[HISS] N_O near the interface of the SiO2-capped polar faces of Al0.25Ga0.75N, 5.5 Å deep in a-SiO2 on N-face Al0.25Ga0.75N (000-1), interface 2, 2 Si neighbours (remark: one site in one model; not converged with the cell's size; the same calculation in HSE06 missed its lab check): thermodynamic charge transition level ε(+2/+1) referenced to the Al0.25Ga0.75N valence band maximum = 1.67 eV